Computed values

Compound & Case & Method & Remark & Core-level Ga 2p3/2 binding-energy shift (relative to the substrate's own line) [eV] \\
\hline
bare β-Ga2O3 (010) surface & surface Ga atom (bonded to 3 O, and to F of the adsorbate; 0.1 Å below the adsorbate-free surface's top heavy atom; one of 3 alike) beside intact adsorbed MoF6, coverage 0.73 per nm² & PBEsol ΔSCF on r2SCAN+rVV10 geometries & its lab check passed, but had no case like this; the surface is metastable, as it has a lower form; partly dissociated, with a bond stretched by over 18%; at best metastable, as a reacted form is lower; a bond of the surface opens & -0.07 \\